With r2SCAN+D3(BJ), we obtain for Al2B5InN8 [No. 156] (remark: doubtful) an average of the 3 shortest interatomic distances from the In site of 2.211 Å.